Calculated properties

Task: estimate the transition-state theory on HSE06-D3(BJ)//r²SCAN+rVV10 result for the reaction GeH4(g) → GeH3* + H* (dissociative adsorption) at two neighbouring rebonded atoms at a step's foot (bare Si and bare Si) on clean Si(001)-2×1 with rebonded SB steps (4.73 nm² cell) (remark: r2SCAN+rVV10 missed its lab check on barriers; other bonds change too; the steps were kept buckled, though a level form with spins is lower in some methods).
Answer: log₁₀ of the first-order rate constant for reaction from the adsorbed state, in s⁻¹, at 400 °C 9.9, log₁₀ of the first-order rate constant for reaction from the adsorbed state, in s⁻¹, at 600 °C 10.4, log₁₀ of the first-order rate constant for reaction from the adsorbed state, in s⁻¹, at 800 °C 10.7 and log₁₀ of the first-order rate constant for reaction from the adsorbed state, in s⁻¹, at 1000 °C 10.9

Q: What does rev-vdW-DF2 give for Hf/N-terminated HfN(100) with adsorbed Hf(NH)Cl3?
A: The nearest surface N distance from adsorbate Hf is 2.10 Å, the shortest adsorbate-surface Hf-Hf bond length is 3.06 Å, the nearest surface Hf distance from adsorbate Cl is 2.62 Å, the nearest surface Hf distance from adsorbate N is 2.13 Å, the longest Hf-Cl bond length in the adsorbate is 2.61 Å and the length of the Hf–N bond in the adsorbed state is 1.98 Å.

Task: estimate the RPBE on rescaled r²SCAN geometries result for a substrate-free layer, 1.06 nm thick, parallel to the (110) plane of IrAl (space group Pm-3m) (5 atomic layers, with 7.9 O atoms/nm² adsorbed in an ordered layer on the top face) (remark: not checked against measurements).
Answer: [E(slab + n O) − E(slab) − (n/2) E(O2)]/n without ZPE -2.62 eV

Task: estimate the r²SCAN with spin–orbit coupling result for Ca2Ni3Ge2 (space group Pmma) (r2SCAN structure, axes b < c < a).
Answer: ballistic conductance per unit area across the (001) plane 0.137 ×10¹⁵ S/m², ballistic conductance per unit area across the (100) plane 0.361 ×10¹⁵ S/m², ballistic conductance per unit area across the (010) plane 0.489 ×10¹⁵ S/m², ballistic conductance per unit area across the (110) plane 0.481 ×10¹⁵ S/m², ballistic conductance per unit area across the (101) plane 0.272 ×10¹⁵ S/m² and ballistic conductance per unit area across the (011) plane 0.436 ×10¹⁵ S/m²

Q: What does ωB97M-V//ωB97X-D3(BJ) give for gaseous IrCl2Br2⁻ (triplet, anion of: dibromodichloroiridium) (remark: the singlet is spin-contaminated, so the true gap is probably about twice this)?
A: The ΔE_elec(singlet − triplet) is 0.29 eV.

Q: What does rev-vdW-DF2 give for aniline on the clean Rh(111) surface (coverage 1.01 per nm², intact) (remark: the same calculation in r2SCAN+rVV10 missed its lab check)?
A: The binding energy to the surface (negative if bound) is -2.90 eV.

Task: estimate the PBEsol + non-self-consistent spin-orbit coupling on rescaled r²SCAN geometries result for a free-standing 0.7 nm thick (110) film of Ta (space group Im-3m) (3 atomic layers, with 6.5 N atoms/nm² adsorbed in an ordered layer on the top face).
Answer: N(EF) per atom of the conductor 1.13 states/(eV atom)

Q: What does HISS give for chlorine interstitial in a-In2O3 (Fermi level at the conduction band minimum, against ½Cl2) (remark: a learned potential made the glass; not checked against measurements)?
A: The standard deviation of the defect formation energy across sites (q = -1) is 0.48 eV.

Q: What does ωB97X-D3(BJ) give for gaseous CrI2 (name: chromium diiodide)?
A: The ZPE is 0.035 eV.

Q: What does transition-state theory on HSE06-D3(BJ)//r²SCAN+rVV10 give for the etch step (*O)2Si(CH3)2 + HF(g) + H2O(g) → (*O)2SiF(CH3) + CH4(g) + H2O(g) (HF replacing CH3, with H2O as the proton's relay) on a-SiO2 with 4.1 Si-CH3 groups/nm² (at the Si that starts bonded to O at 1.64, O at 1.65, C at 1.84 and C at 1.85 Å, whose 1.85 Å bond breaks, 1.45 nm² cell) (remark: r2SCAN+rVV10 missed its lab check on barriers; may include the release of crowding strain; one patch of a glass that a learned potential made; one site of one small amorphous model)?
A: The base-10 logarithm of the first-order rate constant in s⁻¹ for reaction of the adsorbed reactant at 25 °C is -25.3, the base-10 logarithm of the first-order rate constant in s⁻¹ for reaction of the adsorbed reactant at 250 °C is -10.0 and the base-10 logarithm of the first-order rate constant in s⁻¹ for reaction of the adsorbed reactant at 600 °C is -1.9.

Q: What does PBE0-D3(BJ)//ωB97X-D3(BJ) give for the gas-phase dissociative electron attachment e⁻ + AlMe2(hfac) → AlMe(hfac) + CH3⁻ (hfac: hexafluoroacetylacetonato) (remark: not checked against measurements)?
A: The 0 K thermochemical limit for the reaction is 2.58 eV.

Task: estimate the transition-state theory on ωB97M(2)//PBE0-D3(BJ) result for the gas-phase reaction IrCp(CO)2 + NH3 → Ir(NH2)(CO)2 + CpH (remark: not checked against measurements; the saddle lies below the separated products; the barrier from the reactants' complex may be much higher).
Answer: decadic logarithm of the rate per molecule (s⁻¹) at T = 200 °C with 100 Pa of the co-reactant -12.4, decadic logarithm of the rate per molecule (s⁻¹) at T = 300 °C with 100 Pa of the co-reactant -9.9 and decadic logarithm of the rate per molecule (s⁻¹) at T = 400 °C with 100 Pa of the co-reactant -8.1

Q: What does r²SCAN+rVV10 give for layered hexagonal (held flat) GaN with compensating vacancies on 2.08% of the cation sites and compensating vacancies on 2.08% of the N sites (stress-free, Ga47N47 cell)?
A: The cell length a is 3.310 Å and the unit-cell edge c is 4.682 Å.

Q: What does transition-state theory with Eckart tunneling on ωB97M-V//ωB97X-D3(BJ) give for the gas-phase reaction Mo(MeCp)(CO)2(NO) + Si(NH2)4 → Mo(NH2)(CO)2(NO) + Si(NH2)3(cyclo[C(CH3)CHCHCHCH]) (second reactant: a molecular model of an amino group; surface modeled: silicon nitride) (remark: not checked against measurements; in ωB97M-V at 300 °C it's limited by the products' separation, so only an upper bound; another of the model's groups binds in the highest saddle, which may lie too low)?
A: The log10 of the ratio of reaction rate to collision rate at 100 °C in the high-pressure limit is -36.2, the log10 of the ratio of reaction rate to collision rate at 200 °C in the high-pressure limit is -28.0, the log10 of the ratio of reaction rate to collision rate at 300 °C in the high-pressure limit is -23.0 and the log10 of the ratio of reaction rate to collision rate at 400 °C in the high-pressure limit is -20.4.

Q: What does PBEsol (partly with r²SCAN force constants) + T-matrix and Boltzmann transport give for carbon replacing indium in zinc-blende InAs (space group F-43m) (charge +1, no free-carrier scattering, 1e20 defects/cm³) (remark: the same calculation in r2SCAN missed its lab check on dopants that give free carriers; the defect's scattering is probably a little low; from a small supercell, whose images affect the defect strongly; the host's gap nearly or wholly closes in this functional)?
A: The loss of lattice thermal conductivity (LTC) at room temperature is 38 % and the defect contribution to the thermal resistivity at room temperature is 29 m K/kW.

Q: What does rev-vdW-DF2 give for CH3CH(CH3)NC(CH3)NC(CH3)CH3 adsorbed on δ-Ni2Si(100) (b < a < c setting) with Ni termination (remark: this method missed its lab check on binding energies)?
A: The harmonic ΔG_ads at 200 °C, 10 Pa is -0.88 eV, the harmonic ΔG_ads at 300 °C, 10 Pa is -0.55 eV and the harmonic ΔG_ads at 400 °C, 10 Pa is -0.23 eV.